DFT results

formula  space group  system  theory  remark  result  experiment
MgHfCuZn  F-43m  -  mBEEF  -  density of states N(E) averaged over approximately EF ± 0.4 eV 0.352 states/eV per atom  -
GaAlS3  -  neutral Va_S defect (next to 3 Al and 1 Ga) in a sheet, 20-atom supercell, elemental reference states  LDA  doubtful: it includes the strain energy of another functional's geometry  defect formation energy 2.88 eV  -
Co2Al3  R-3m, rhombohedral  (10-11) surface plane, t_film = 7.1 Å  r2SCAN  -  surface formation energy 1.51 J/m^2  -
beta-TaNO  -  In_Ta defect, sublattice concentration 1/8  HSE06  -  theoretical maximum bandgap in the neighbourhood of the Fermi energy 1.364 eV; theoretical E_LUMO − E_HOMO 0.436 eV; total magnetization of the cell 2 Bohr magnetons; largest atomic spin magnetic moment 0.426 Bohr magnetons  undoped TaNO (P21/c): band gap = 2.4 eV
SrNi2V2O8  R-3, rhombohedral  -  PBEsol+DMFT  -  maximum PM-phase persistent d-shell moment 1.818 Bohr magnetons; largest instantaneous d-shell moment m_inst 1.874 Bohr magnetons  -
RbLaS2  R-3m, rhombohedral  (11-20) surface plane, t_film = 8.5 Å  r²SCAN+D4  -  EA 1.59 eV  -
VMo4  R-3m, rhombohedral  (0001) surface plane, t_film = 17.9 Å  r²SCAN+SOC  -  density of states N(E) averaged over approximately EF ± 0.2 eV 0.695 states/eV per atom  -
La2Pd4As3P  P-4m2, tetragonal  neutral Va_Pd defect (site 2 of 3), 40 atoms/cell  r2SCAN  -  density of states N(E) averaged over approximately EF ± 0.4 eV 0.376 states/eV per atom  -
Ti8C3P2N3  P-3m1, trigonal  S_P defect, S doping level: 25%  HSE06  -  density of states N(E) averaged over approximately EF ± 0.4 eV 0.231 states/eV per atom  -
SrPtO3  Cmcm, orthorhombic  neutral Va_Pt defect, 30 atoms/cell  PBEsol+D3(BJ)-ATM  doubtful: the moment doesn't fit the electron count, so bands are partly filled on this k-mesh  theoretical maximum bandgap in the neighbourhood of the Fermi energy 0.312 eV; theoretical E_LUMO − E_HOMO 0.000 eV  -
Ta2NbMo8  C2/m, monoclinic  (001) surface plane, t_film = 20.5 Å  PBEsol  -  electron work function 3.87 eV  -
K2BaThS4  P2/m, monoclinic  neutral Kr_i defect, 32-atom supercell, elemental reference states  OFR2  doubtful: it includes the strain energy of another functional's geometry  defect formation energy 1.58 eV  -